Computed values

| Crystal | Symmetry | Theory | Mass density [g/cc] | E_compound − E_competing phases [meV/atom] | E_coh [eV per atom] |
|---|---|---|---|---|---|
| SrS2 | I4/mcm, #140 | r²SCAN+rVV10 | 3.55 | 3 | 4.34 |